Computed values

1. YSi in Cmcm, substitutional C on the Si site: r²SCAN (remark: not checked against measurements) relative formation energy of C (most stable site = 0) under extreme Y-rich conditions, at which a native defect forms at no energy cost 0.00 eV, relative formation energy of C (most stable site = 0) under extreme Si-rich conditions, at which a native defect forms at no energy cost 2.64 eV, E$_{f}$ − E$_{f}$,min for C sites at mid-range chemical potentials 0.89 eV
2. (1,3-cyclohexadiene)(methylcyclopentadienyl)iridium adsorbed on hydroxylated α-Al2O3(0001), with 15.3 bridging OH per nm², coverage 0.73 per nm², intact: r²SCAN+rVV10 minimum nonbonded Ir(ads)···H(surf) distance 2.96 angstrom, largest change in Ir-C bond length on adsorption 0.013 angstrom